Computed values

| compound | space group | method | mean atomic volume [Å³ per atom] |
|---|---|---|---|
| MgZn3O4 | Cmcm | DFT (PBEsol) | 12.3 |